DFT results

ClGeN in #29, (010) facet by r²SCAN+rVV10 -> ionisation energy IE at the slab's level of DFT 7.75 eV, electron affinity χ at the slab's level of theory 3.95 eV